Simulation summary

## orthorhombic ordered Cs₀.₂₅Rb₀.₂₅Li₀.₅Br₀.₅Cl₀.₅ (Amm2, No. 38)
MS1 results
remark: doubtful: the cell and its end members may not have kept one structure
mixing enthalpy with respect to Amm2 CsRbLi₂Br₄ and Amm2 CsRbLi₂Cl₄: 19.72 meV/atom